DFT results

When a (10-11)-oriented corundum-type divanadium trioxide surface (7.9 Å film) is calculated with r2SCAN meta-GGA (remark: doubtful), the average nearest-neighbor distance is 1.866 Å, the slab thickness d between the centres of the outermost atoms is 7.811 Å and the closest atom–atom distance is 1.780 Å.